DFT results

With r2SCAN+U and HSE06, we obtain for Fe3OF5 [C2/m] a strongest infrared line of 277 cm-1, a strongest infrared line's intensity of 412 km/mol, a total infrared intensity of 3062 km/mol and a highest polar longitudinal frequency of 703 cm-1. With r²SCAN, we obtain for tribarium tungstate (Ba$_{3}$WO$_{6}$) [C2/m, #12] a strongest infrared line of 308 cm-1, a strongest infrared line's intensity of 1805 km/mol, a total infrared intensity of 11282 km/mol and a highest polar longitudinal frequency of 674 cm-1. Calculations on LuY$_{15}$O$_{24}$ [C2, #5] with r²SCAN yield a strongest infrared line of 363 cm-1, a strongest infrared line's intensity of 4111 km/mol, a total infrared intensity of 33337 km/mol and a highest polar longitudinal frequency of 621 cm-1. With r2SCAN and PBEsol+U, we obtain for BaFeAsF [P4/nmm, #129] a strongest infrared line of 276 cm-1, a strongest infrared line's intensity of 313 km/mol and a total infrared intensity of 876 km/mol.